First-principles data

vdW-DF-cx predicts that Tl₂Se (P3̄m1) (on the lattice of In2Se) has a calculated VBM–CBM gap of 0.00 eV.
HISS gives GaAl₃N₃P (Cm) a lowest optical-branch frequency at the BZ center (negative for an imaginary mode) of 154.3 1/cm.
rMS-RPBEl predicts that V5Al (Cmmm) has an electronic DOS in a window of about ±0.2 eV centered on the Fermi energy of 1.009 states/eV per atom.
r2SCAN predicts that GaAlO₂ (R3̄m) has an average volume per atom of 10.3 Å³/atom.
r2SCAN gives MgO (P3m1) an a of 3.256 Å, a length of lattice vector c of 15.49 Å, a theoretical density of 2.824 g/cm³, an average nearest-neighbor distance ⟨dNN⟩ of 1.973 Å, a shortest O–neighbor distance in the first coordination shell of 1.970 Å and a distance from O to its farthest first-shell neighbor of 1.995 Å. Measurements on MgO (periclase, Fm-3m) find a density of 3.6 g/cm³ (specific gravity).
HSE06 predicts that V2Cr3 (I4/mmm) has an average volume per atom of 11.7 Å³/atom.
rev-vdW-DF2 predicts that Li₂PdAl (F4̄3m) (on the lattice of Li2AgAl) has a calculated VBM–CBM gap of 0.00 eV.
PBEsol predicts that Ag₂AlBTe₃Se (P1) has an average volume per atom of 25.2 Å³/atom.